Computed values

- Mg2Si5N8 (Cc): r²SCAN shear modulus 112 GPa, Young's modulus 274 GPa
- Zn2SiSe4 (I-42m): r2SCAN+rVV10 shear modulus 25 GPa, Young's modulus 64 GPa
- Ni2Si(P2O7)2 (C2/c): r2SCAN+U shear modulus 53 GPa, Young's modulus 130 GPa
- Fe6CoSi (P4/mmm): r²SCAN shear modulus 88 GPa, Young's modulus 227 GPa
- K4CdAs2 (potassium cadmium arsenide) (R-3m): r²SCAN shear modulus 8 GPa, Young's modulus 20 GPa
- intermetallic CoGa3 (P42/mnm): r²SCAN shear modulus 71 GPa, Young's modulus 176 GPa
- α-AlTi3C2: r2SCAN+rVV10 shear modulus 141 GPa, Young's modulus 332 GPa [measured: shear modulus 124 GPa, Young's modulus 288 GPa (ceramic)]
- intermetallic NbTcBe4 (F-43m): r²SCAN shear modulus 152 GPa, Young's modulus 363 GPa
- intermetallic CaCuIn5 (P4/mmm): r²SCAN shear modulus 15 GPa, Young's modulus 41 GPa
- Ba3IrN3 (barium iridium nitride) (P63/m): r²SCAN shear modulus 30 GPa, Young's modulus 77 GPa
- intermetallic Li3Ag2 (P4/mmm): r2SCAN+rVV10 shear modulus 10 GPa, Young's modulus 26 GPa
- HfIn4C4 (hafnium indium carbide) (P-3m1): r²SCAN shear modulus 67 GPa, Young's modulus 171 GPa
- KO3 (potassium oxide) (I4/mcm): r2SCAN+U shear modulus 11 GPa, Young's modulus 28 GPa
- ZnDyAsO (P4/nmm): r²SCAN shear modulus 41 GPa, Young's modulus 106 GPa
- CrP (chromium phosphide) (Pnma): r²SCAN shear modulus 93 GPa, Young's modulus 205 GPa
- trigonal Y2O2S: r2SCAN+rVV10 shear modulus 72 GPa, Young's modulus 183 GPa
- Pd3Te8 (palladium telluride) (R-3): r²SCAN shear modulus 29 GPa, Young's modulus 76 GPa
- Co2B (cobalt boride) (I4/mcm): r²SCAN shear modulus 134 GPa, Young's modulus 346 GPa
- intermetallic YbPb (P4/mmm): r²SCAN shear modulus 23 GPa, Young's modulus 58 GPa
- Mg2Ti5C3 (R-3m): r²SCAN shear modulus 60 GPa, Young's modulus 153 GPa
- LuCu4In (F-43m): r²SCAN shear modulus 64 GPa, Young's modulus 164 GPa
- β-Ta2N: r²SCAN shear modulus 163 GPa, Young's modulus 415 GPa [measured: Ta2N (P63/mmc): Young's modulus 350 GPa (as-sputtered, less dense than annealed film, on sapphire, nanoindentation)]
- Fe6Si2B (P-62m): r²SCAN shear modulus 105 GPa, Young's modulus 269 GPa
- YTi2Fe9 (R-3m): r²SCAN shear modulus 85 GPa, Young's modulus 212 GPa